La2Y2O [P4/mmm] by r2SCAN+rVV10 => D_calc 5.91 g cm⁻³, decomposition energy ΔE_d (compound minus competing phases) 49 meV/atom, cohesion energy 5.26 eV per atom, density of states at the Fermi energy 0.72 per eV per atom
Li2TcF6 [P4_2/mnm] by r2SCAN+rVV10 => D_calc 3.89 g cm⁻³, decomposition energy ΔE_d (compound minus competing phases) 6 meV/atom, cohesion energy 4.55 eV per atom
ZnPdP2O7 [Imma] by r²SCAN => D_calc 4.74 g cm⁻³, decomposition energy ΔE_d (compound minus competing phases) 30 meV/atom, cohesion energy 4.82 eV per atom
Ba7Hg31 [P-6m2] by r²SCAN => D_calc 11.13 g cm⁻³, decomposition energy ΔE_d (compound minus competing phases) 7 meV/atom, cohesion energy 1.15 eV per atom, density of states at the Fermi energy 0.42 per eV per atom
BeTe [F-43m] by r²SCAN => D_calc 4.99 g cm⁻³, decomposition energy ΔE_d (compound minus competing phases) -465 meV/atom, cohesion energy 3.50 eV per atom [experimental value: density = 5.09 g/cm³ (zincblende, calculated (X-ray) density), cohesive energy = 661 kJ/mol, or 3.43 eV per atom (heats of formation)]
NaBiS2 [R-3m] by r2SCAN+rVV10 => D_calc 5.23 g cm⁻³, decomposition energy ΔE_d (compound minus competing phases) -95 meV/atom, cohesion energy 3.35 eV per atom
Er4P3Te [P6_3/mmc] by r²SCAN => D_calc 7.88 g cm⁻³, decomposition energy ΔE_d (compound minus competing phases) -11 meV/atom, density of states at the Fermi energy 0.17 per eV per atom
Ca4Al6CrO16 [I-4] by r²SCAN => D_calc 2.62 g cm⁻³, decomposition energy ΔE_d (compound minus competing phases) 22 meV/atom, cohesion energy 6.05 eV per atom
K2PtTe2 [Immm] by r2SCAN+rVV10 => D_calc 5.53 g cm⁻³, decomposition energy ΔE_d (compound minus competing phases) -48 meV/atom, cohesion energy 3.53 eV per atom
Sr8Sb4OF2 [I4/mmm] by r2SCAN+rVV10 => D_calc 4.79 g cm⁻³, decomposition energy ΔE_d (compound minus competing phases) 17 meV/atom, cohesion energy 4.22 eV per atom
RbInH2 [Cmcm] by r2SCAN+rVV10 => D_calc 3.65 g cm⁻³, decomposition energy ΔE_d (compound minus competing phases) -39 meV/atom, cohesion energy 2.28 eV per atom
Ni2Ga3Ge [R3m] by r²SCAN => D_calc 7.46 g cm⁻³, decomposition energy ΔE_d (compound minus competing phases) 57 meV/atom, cohesion energy 3.92 eV per atom, density of states at the Fermi energy 0.35 per eV per atom
Ba2Ga2O5 [Pbca] by r²SCAN => D_calc 5.73 g cm⁻³, decomposition energy ΔE_d (compound minus competing phases) 27 meV/atom, cohesion energy 5.20 eV per atom
Na2ReO3 [C2/m] by r²SCAN => D_calc 6.82 g cm⁻³, decomposition energy ΔE_d (compound minus competing phases) 150 meV/atom, cohesion energy 4.73 eV per atom
ScZr2Sb [Cmcm] by r²SCAN => D_calc 6.17 g cm⁻³, decomposition energy ΔE_d (compound minus competing phases) 0 meV/atom, cohesion energy 5.12 eV per atom, density of states at the Fermi energy 0.89 per eV per atom
BaNb4O11 [P6_322] by r²SCAN => D_calc 5.25 g cm⁻³, decomposition energy ΔE_d (compound minus competing phases) 22 meV/atom, cohesion energy 6.69 eV per atom